{"compound": "trigonal Cd6STe5", "space_group": "P3m1", "system": "Al on the Cd site (Al_Cd) (site 4 of 6), sublattice concentration 1/18", "method": "PBEsol+D3(BJ)", "remark": "doubtful: it includes the strain energy of another functional's geometry", "substitutional energy [eV]": 0.71}
{"compound": "Hf3S2SeTe3", "space_group": "Cm", "system": "Ta substituting for Hf (next to 2 S, 1 Se and 3 Te), 1 in 9", "method": "PET-OMAD-S (machine-learned potential)", "remark": "doubtful: it includes the strain energy of another functional's geometry", "substitutional energy [eV]": 1.79}
{"compound": "orthorhombic CsRb4Br5", "space_group": "Immm", "system": "Rb-site K (site 2 of 2), substituted fraction x = 1/12", "method": "PBEsol", "substitutional energy [eV]": 0.06}
{"compound": "orthorhombic Ga3InSe4", "space_group": "Pmm2", "system": "Sb on the Se site (Sb_Se) (site 2 of 4), sublattice concentration 1/16", "method": "PET-OMat-S+D3(BJ) (machine-learned potential)", "substitutional energy [eV]": 1.84}
{"compound": "triclinic FeCl3 (iron trichloride)", "space_group": "P1", "system": "Mn on the Fe site (Mn_Fe) (site 1 of 2), sublattice concentration 1/8", "method": "SevenNet-l3i5+D3(BJ) (machine-learned potential)", "substitutional energy [eV]": -0.42}
{"compound": "triclinic SnRhS", "space_group": "P-1", "system": "Se on the S site (Se_S), sublattice concentration 1/12", "method": "r²SCAN+rVV10", "substitutional energy [eV]": 0.33}
{"compound": "hexagonal Ti2NAs", "space_group": "P63/mmc", "system": "Pb on the Ti site (Pb_Ti), sublattice concentration 1/16", "method": "r2SCAN", "substitutional energy [eV]": 7.01}
{"compound": "tetragonal Zn4PdCa2Si3", "space_group": "P-4m2", "system": "Na on the Ca site (Na_Ca), sublattice concentration 1/8", "method": "optPBE-vdW", "remark": "doubtful: it includes the strain energy of another functional's geometry", "substitutional energy [eV]": 1.54}
{"compound": "chalcopyrite zinc germanium diarsenide", "system": "Bi on the As site (Bi_As), sublattice concentration 1/16", "method": "MACE-MPA-0 (machine-learned potential)", "substitutional energy [eV]": 1.01}
{"compound": "MgO (magnesium monoxide)", "system": "Ga on the Mg site (Ga_Mg), sublattice concentration 1/16", "method": "MACE-MPA-0+D3(BJ) (machine-learned potential)", "substitutional energy [eV]": 4.34}
{"compound": "orthorhombic Zr3HfN2", "space_group": "Amm2", "system": "S on the N site (S_N) (next to 1 Hf and 5 Zr), sublattice concentration 1/8", "method": "MACE-MPA-0 (machine-learned potential)", "substitutional energy [eV]": 1.68}
{"compound": "tetragonal AlCd2AgTe4", "space_group": "I-42m", "system": "Sb on the Te site (Sb_Te), sublattice concentration 1/16", "method": "PET-OMat-S (machine-learned potential)", "substitutional energy [eV]": 1.23}
{"compound": "trigonal YSb4Te7", "space_group": "P-3m1", "system": "Sn on the Sb site (Sn_Sb) (3-fold site), sublattice concentration 1/12", "method": "r²SCAN+D3(BJ)", "substitutional energy [eV]": -1.14}
{"compound": "β-zirconium monosilicide", "system": "Zn on the Si site (Zn_Si), sublattice concentration 1/12", "method": "SevenNet-l3i5 (machine-learned potential)", "substitutional energy [eV]": 0.91}
{"compound": "hexagonal In9Ir2Ba", "space_group": "P6/mmm", "system": "Zn on the In site (Zn_In) (10-fold site), sublattice concentration 1/18", "method": "MACE-MPA-0 (machine-learned potential)", "substitutional energy [eV]": 0.28}
{"compound": "D019 WIr3", "space_group": "P63/mmc", "system": "In substituting for W, 1 in 6", "method": "HSE06", "substitutional energy [eV]": 0.68}
{"compound": "MoSTe", "system": "W on the Mo site (W_Mo) (8-fold site) in a sheet, sublattice concentration 1/12", "method": "PBEsol", "substitutional energy [eV]": 0.44}
{"compound": "τ-MnAl", "space_group": "P4/mmm", "system": "Ga substituting for Al, 1 in 16", "method": "HSE06", "remark": "doubtful", "substitutional energy [eV]": 0.06}
{"compound": "tetragonal Au2NiSc3", "space_group": "P4/mmm", "system": "Pt on the Au site (Pt_Au), sublattice concentration 1/8", "method": "LDA", "remark": "doubtful: it includes the strain energy of another functional's geometry", "substitutional energy [eV]": -0.80}
{"compound": "tetragonal AlCuPt2", "space_group": "P4/mmm", "system": "Na on the Al site (Na_Al), sublattice concentration 1/8", "method": "optPBE-vdW", "substitutional energy [eV]": 2.05}
{"compound": "orthorhombic Mo13Ta3", "space_group": "Amm2", "system": "Nb on the Ta site (Nb_Ta) (site 1 of 2), sublattice concentration 1/6", "method": "r2SCAN", "substitutional energy [eV]": 0.16}
{"compound": "cubic ZnMn3C", "space_group": "Pm-3m", "system": "Cd on the Zn site (Cd_Zn), sublattice concentration 1/7", "method": "r2SCAN", "substitutional energy [eV]": 0.22}
{"compound": "cubic InTe (indium(II) telluride)", "space_group": "Fm-3m", "system": "Lu on the In site (Lu_In), sublattice concentration 1/16", "method": "r²SCAN+SOC", "remark": "doubtful: it includes the strain energy of another functional's geometry", "substitutional energy [eV]": -2.24}
{"compound": "trigonal GaScMg", "space_group": "P31m", "system": "Cd on the Ga site (Cd_Ga) (next to 6 Mg and 3 Sc), sublattice concentration 1/9", "method": "PBEsol", "substitutional energy [eV]": 0.66}
{"compound": "tetragonal WGe2 (tungsten digermanide)", "space_group": "I4/mmm", "system": "Mn on the Ge site (Mn_Ge), sublattice concentration 1/18", "method": "HSE06", "remark": "doubtful: it includes the strain energy of another functional's geometry", "substitutional energy [eV]": 0.52}
{"compound": "tetragonal ZnPt4Ca2Si3", "space_group": "P-4m2", "system": "Ga on the Pt site (Ga_Pt) (site 2 of 3), sublattice concentration 1/16", "method": "HSE06", "remark": "doubtful: it includes the strain energy of another functional's geometry", "substitutional energy [eV]": 1.21}
{"compound": "karelianite (divanadium trioxide)", "system": "P on the O site (P_O), sublattice concentration 1/24", "method": "GAM", "remark": "doubtful: it includes the strain energy of another functional's geometry", "substitutional energy [eV]": 5.76}
{"compound": "Au4AgCu2Sn5", "space_group": "P3m1", "system": "Ga substituting for Au (site 2 of 4), 1 in 12", "method": "PET-OMat-S (machine-learned potential)", "substitutional energy [eV]": 0.72}
{"compound": "Sr2PdNi3Ge4", "space_group": "C222", "system": "As substituting for Ge (site 1 of 3), 1 in 12", "method": "r2SCAN", "substitutional energy [eV]": -0.48}
{"compound": "V2AlC MAX phase", "space_group": "P63/mmc", "system": "S substituting for C, 1 in 8", "method": "TM", "remark": "doubtful: it includes the strain energy of another functional's geometry", "substitutional energy [eV]": 1.58}
{"compound": "MoWS2Se2", "system": "N on the S site (N_S) (next to 2 Mo and 1 W) in a sheet, sublattice concentration 1/12", "method": "r2SCAN", "substitutional energy [eV]": 1.93}
{"compound": "tetragonal WV8", "space_group": "I4/mmm", "system": "Mn on the vanadium site (Mn_V) (14-fold site), sublattice concentration 1/24", "method": "r2SCAN", "substitutional energy [eV]": -0.21}